With DFT (LDA), we obtain for the (11-20) facet of IrAl3 (space group P6_3/mmc) (8.6 Å slab) a workfunction of 4.54 eV.
Calculations on a nanosheet of MgFeClBr3 with hybrid DFT (HSE06) yield a largest local magnetic moment (spin contribution) of 3.643 μB.
With LDA (VWN), we obtain for rutile MoO2 (space group P42/mnm) a DOS near EF (about ±0.2 eV) of 0.328 states/eV per atom.
Calculations on Ge substituting for Al in AlBN2 (space group P3m1) (1 in 9) with DFT-PBE yield a length of lattice vector a of 2.862 Å, a unit cell dimension c of 4.758 Å, a mean distance between the dopant and its 4 nearest neighbours of 1.937 Å and a change in average atomic volume of 1.045 %.
With hybrid DFT (HSE06), we obtain for the (100) facet of ordered InP0.6As0.4 (space group I-4m2) (8.4 Å slab) an electron affinity of 3.67 eV.
With DFT (LDA), we obtain for the (100) facet of PrOCl (space group P4/nmm) (3.9 Å slab) a workfunction of 4.21 eV.
Calculations on YGaAlN3 (space group Cm) with optB88-vdW yield a volume per atom of 13.1 Å3/atom.
With PET-OMAD-S (machine-learned potential), we obtain for CSi3 (space group P2/m) a volume per atom of 14.8 Å3/atom.
With DFT-PBE, we obtain for the (100) facet of ordered W0.5Mo0.5Si2 (space group C2/m) (3.9 Å slab) (remark: doubtful: it includes the strain energy of another functional's geometry) a surface energy γ of 2.34 J/m^2.
Calculations on a nanosheet of ordered Zr0.5Ti0.5Se2 (space group P2/m) (1 monolayer) with LDA (VWN) (remark: doubtful) yield a DOS near EF (about ±0.2 eV) of 0.179 states/eV per atom.
With rev-vdW-DF2, we obtain for the (0001) facet of corundum-type Ga2O3 (6.7 Å slab) a computed electronic band gap of 3.00 eV. Experiment gives bulk Ga2O3 (α, corundum, R-3c) a band gap of 5.1 eV.
Calculations on a nanosheet of CdP2SnS6 (space group R-3) (1 monolayer) with PBE+D2 (remark: doubtful: it includes the strain energy of another functional's geometry) yield an energy of cleavage of 0.16 J/m^2.